1. MnRh2O4 in Fd-3m, +4.5% shear strain between [001] and [110]: PBE net magnetic moment 0.00 μB/atom
2. orthorhombic Al4Co3Cu2Nb3 in C222: PBEsol net magnetic moment 0.20 μB/atom
3. σ-Ni2O7P2, (001)-plane biaxial strain: +1%: PBE+U (remark: not the ground state) net magnetic moment 0.36 μB/atom
4. orthorhombic FeMnNi2 in Pmmm: PBEsol net magnetic moment 1.88 μB/atom
5. trigonal S4SnV in P3m1: r²SCAN+rVV10 net magnetic moment 0.17 μB/atom
6. monoclinic MoO8Ta2V in Cm, (001)-plane biaxial strain: +0.5%: revPBE net magnetic moment 0.25 μB/atom
7. trigonal Co2Fe3Mn in P-3m1, (0001)-plane biaxial strain: +1.5%: PBEsol net magnetic moment 2.11 μB/atom
8. rhombohedral Co3Li4MnO8 in R-3m, (0001)-plane biaxial strain: -2%: PBEsol net magnetic moment 0.13 μB/atom
9. cubic CoPd in Pm-3m: r2SCAN net magnetic moment 1.20 μB/atom; vs experiment: CoPd (Fm-3m): saturation moment per atom 1.16 μB (extrapolated to 0 K and infinite field, magnetic induction)
10. Gd2AuCd11 in Pmc21: PBE+U net magnetic moment 0.00 μB/atom
11. Ru2RhCo in Pmm2, +2% biaxial strain in the (001) plane: r2SCAN net magnetic moment 0.00 μB/atom
12. rhombohedral AgCrTe2 in R3m, (0001)-plane biaxial strain: +2%: PBE net magnetic moment 0.75 μB/atom
13. tetragonal O4RhSr2 in I4/mmm: PBE net magnetic moment 0.11 μB/atom
14. monoclinic Fe2Ni8PdPt in Pm, -1.5% [001] uniaxial strain: PBE net magnetic moment 0.95 μB/atom
15. orthorhombic AlC2Mn2 in Cmmm: PBEsol net magnetic moment 0.10 μB/atom
16. CoCu in R-3m, +0.75% uniaxial strain along [11-20]: MS2 net magnetic moment 0.88 μB/atom
17. Mn in Im-3m: LDA net magnetic moment 0.30 μB/atom
18. rhombohedral Cs2CuF12Mn3 in R-3m: r2SCAN net magnetic moment 0.74 μB/atom
19. BaCoHfO4 in I4mm: LDA net magnetic moment 0.21 μB/atom
20. Ba2MnNiO6 in P4/mmm, +1% uniaxial strain along [110]: PBE net magnetic moment 0.40 μB/atom
21. monoclinic FeNaO7P2 in P21: PBE+U net magnetic moment 0.00 μB/atom
22. orthorhombic As4Fe3Na4Zn in Pmm2, uniaxial strain ∥ [100]: +1%, transverse dimensions constant: PBE net magnetic moment 0.67 μB/atom
23. MnCoPdNi in Pmm2, +4.5% biaxial strain in the (001) plane: RPBE net magnetic moment 1.58 μB/atom
24. tetragonal CaO2RuSe in P4/mmm, P = 5 GPa: r2SCAN (remark: doubtful) net magnetic moment 0.18 μB/atom
25. FeB-type BMn: PBE net magnetic moment 0.92 μB/atom; vs experiment: saturation moment per atom 0.96 μB
26. hexagonal Ge6HfMn6 in P6/mmm: PBE net magnetic moment 0.87 μB/atom
27. trigonal Co8MoNbTa2 in P3m1, uniaxial strain ∥ [0001]: +1.6%, transverse dimensions constant: PBEsol net magnetic moment 0.46 μB/atom
28. monoclinic NaO2V in C2/m: HSE06 net magnetic moment 0.00 μB/atom
29. trigonal Ba2S6TiV in P-3m1, (0001)-plane biaxial strain: +1%: PBEsol net magnetic moment 0.02 μB/atom
30. tetragonal AlCuN2Rb in P-4m2: PW91 (remark: doubtful: the run may have ended in a false, metastable or unconverged electronic or spin state) net magnetic moment 0.00 μB/atom
31. monoclinic Au2Ge7Mn2Ni2 in C2/m: PBE net magnetic moment 0.35 μB/atom
32. rhombohedral LaNd3O14Zr4 in R-3m, (11-20)-plane biaxial strain: -3%: PBEsol net magnetic moment 0.41 μB/atom